Calculated properties

BaMoO$_{4}$ [I4$_{1}$/amd]; r2SCAN; mass density 4.30 g/cc; energy above the convex hull of competing phases 35 meV atom⁻¹; atomisation energy per atom 5.90 eV/atom; vs observed: BaMoO4 (I41/a): density 4.975 g/cm³ (298 K)
Re2BeB [Cmcm]; r2SCAN; mass density 15.18 g/cc; atomisation energy per atom 6.45 eV/atom; DOS(E$_{F}$) 0.37 per eV per atom
Ag$_{2}$WO$_{4}$ [Cc]; r2SCAN; mass density 8.06 g/cc; atomisation energy per atom 4.95 eV/atom; vs observed: Ag2WO4 (high-temperature, Pnn2): density 7.88 g/cm³
Zn$_{8}$BN [P3m1]; r2SCAN; mass density 6.51 g/cc; energy above the convex hull of competing phases 33 meV atom⁻¹; atomisation energy per atom 2.52 eV/atom; DOS(E$_{F}$) 0.15 per eV per atom
Nd8Ti8O19Se9 [Pm]; r2SCAN; mass density 5.66 g/cc
CsBiSb [C2/m]; r²SCAN+rVV10; mass density 5.70 g/cc; atomisation energy per atom 2.44 eV/atom
MgSc$_{2}$S$_{4}$ [P$\bar{3}$m1]; r2SCAN; mass density 2.58 g/cc; energy above the convex hull of competing phases 70 meV atom⁻¹; atomisation energy per atom 5.08 eV/atom
YPd$_{2}$Cd [Fm$\bar{3}$m]; r2SCAN; mass density 9.01 g/cc; atomisation energy per atom 4.10 eV/atom; DOS(E$_{F}$) 0.472 per eV per atom
antifluorite Na$_{2}$S [Fm$\bar{3}$m]; r²SCAN+rVV10; mass density 1.90 g/cc; energy above the convex hull of competing phases -598 meV atom⁻¹; atomisation energy per atom 3.05 eV/atom; vs observed: density 1.856 g/cm³ (293 K), cohesive energy 2.94 eV per atom (heats of formation)
Ta$_{3}$TeSe$_{5}$ [P3m1]; r2SCAN; mass density 8.18 g/cc; energy above the convex hull of competing phases 40 meV atom⁻¹; atomisation energy per atom 5.12 eV/atom; DOS(E$_{F}$) 0.63 per eV per atom
TiNb$_{2}$Re [Fm$\bar{3}$m]; r2SCAN; mass density 10.54 g/cc; atomisation energy per atom 6.48 eV/atom; DOS(E$_{F}$) 1.08 per eV per atom
Sr$_{3}$UO$_{6}$ [R3]; r2SCAN; mass density 5.96 g/cc; energy above the convex hull of competing phases 31 meV atom⁻¹; atomisation energy per atom 6.11 eV/atom
Ca$_{2}$PdTiO$_{6}$ [P2$_{1}$/m]; r2SCAN; mass density 4.87 g/cc; energy above the convex hull of competing phases 18 meV atom⁻¹; atomisation energy per atom 5.55 eV/atom
Na$_{4}$Mg$_{4}$Bi$_{3}$Sb [Pmc2$_{1}$]; r²SCAN+rVV10; mass density 4.78 g/cc; energy above the convex hull of competing phases 39 meV atom⁻¹; atomisation energy per atom 2.36 eV/atom
ScSbO$_{3}$ [R3m]; r2SCAN; mass density 4.82 g/cc; energy above the convex hull of competing phases 67 meV atom⁻¹; atomisation energy per atom 5.58 eV/atom
Hg$_{26}$Pb$_{15}$Se$_{11}$ [P4/mmm]; r2SCAN; mass density 10.59 g/cc; energy above the convex hull of competing phases 23 meV atom⁻¹; atomisation energy per atom 1.84 eV/atom; DOS(E$_{F}$) 0.24 per eV per atom
BiBeHBO$_{4}$(OH) [Cc]; r²SCAN+rVV10; mass density 5.56 g/cc; energy above the convex hull of competing phases 36 meV atom⁻¹; atomisation energy per atom 5.08 eV/atom
RhBe$_{3}$ [P6$_{3}$/mmc]; PBEsol; mass density 5.84 g/cc; DOS(E$_{F}$) 0.28 per eV per atom
HgSi$_{6}$O$_{12}$ [R$\bar{3}$]; r2SCAN; mass density 2.93 g/cc; energy above the convex hull of competing phases 28 meV atom⁻¹; atomisation energy per atom 6.13 eV/atom
Sc$_{2}$Mo$_{3}$O$_{12}$ [Ia$\bar{3}$d]; r2SCAN; mass density 3.34 g/cc; energy above the convex hull of competing phases 51 meV atom⁻¹; atomisation energy per atom 6.09 eV/atom
Li$_{2}$AgPb [F$\bar{4}$3m]; r2SCAN; mass density 7.26 g/cc; energy above the convex hull of competing phases -17 meV atom⁻¹; DOS(E$_{F}$) 0.27 per eV per atom
K$_{2}$HgSn [Cmcm]; r²SCAN+rVV10; mass density 4.53 g/cc; atomisation energy per atom 1.83 eV/atom
BeCH$_{4}$Br$_{2}$ [Pbcm]; r²SCAN+D3; mass density 2.46 g/cc; energy above the convex hull of competing phases 1 meV atom⁻¹
Ho$_{3}$Mg$_{2}$Si$_{2}$P$_{2}$ [R$\bar{3}$m]; r2SCAN; mass density 5.48 g/cc; energy above the convex hull of competing phases 124 meV atom⁻¹; DOS(E$_{F}$) 0.30 per eV per atom
Ba$_{6}$Pd$_{2}$Si [P$\bar{6}$2m]; PBEsol; mass density 5.66 g/cc; DOS(E$_{F}$) 0.99 per eV per atom
MoNiB2 [Amm2]; r2SCAN; mass density 7.91 g/cc; atomisation energy per atom 5.98 eV/atom; DOS(E$_{F}$) 0.437 per eV per atom
LuNiOsSi$_{2}$ [I$\bar{4}$m2]; r2SCAN; mass density 10.47 g/cc; energy above the convex hull of competing phases 2 meV atom⁻¹; atomisation energy per atom 6.08 eV/atom; DOS(E$_{F}$) 0.37 per eV per atom
ZrNb$_{5}$Ga$_{2}$ [P$\bar{4}$m2]; r2SCAN; mass density 8.14 g/cc; energy above the convex hull of competing phases 111 meV atom⁻¹; atomisation energy per atom 5.66 eV/atom; DOS(E$_{F}$) 1.17 per eV per atom
Ti$_{5}$ZnBi$_{3}$ [P6$_{3}$/mcm]; r²SCAN+rVV10; mass density 9.20 g/cc; energy above the convex hull of competing phases -16 meV atom⁻¹; atomisation energy per atom 4.05 eV/atom; DOS(E$_{F}$) 0.48 per eV per atom
AlRhO$_{3}$ [R3m]; r2SCAN; mass density 6.01 g/cc; energy above the convex hull of competing phases 0 meV atom⁻¹; atomisation energy per atom 5.61 eV/atom
HfS$_{2}$ [Pa$\bar{3}$]; r²SCAN+rVV10; mass density 6.57 g/cc; energy above the convex hull of competing phases 260 meV atom⁻¹; atomisation energy per atom 5.83 eV/atom; vs observed: HfS2 (hexagonal, P-3m1): density 6.03 g/cm³ (theoretical density)
Mo3Si2 [P4/mbm]; r2SCAN; mass density 8.03 g/cc; energy above the convex hull of competing phases 148 meV atom⁻¹; atomisation energy per atom 5.50 eV/atom; DOS(E$_{F}$) 0.58 per eV per atom; vs observed: Mo3Si2 (tetragonal, I4/mcm): density 8.08 g/cm³ (theoretical density)